{"compound": "the reaction Rh(C2H4)2(Cp)* → Rh(C2H4)2* + (Cp)* on Rh(111) precovered with 1.3 (Cp) per nm²", "system": "1.57 nm² cell", "method": "harmonic transition-state theory on r²SCAN+rVV10//rev-vdW-DF2", "remark": "the same calculation in rev-vdW-DF2 missed its lab check on clean surfaces' barriers; the path may rise further; any barrier to entering the layer is left out; only an estimate, as no saddle converged; the slab's lower magnetic state isn't used; may be too fast, as any rise to the separated fragments isn't counted", "log10(sr) at 300 °C, with sr the reactive sticking coefficient without blocking by the layer": 0.0}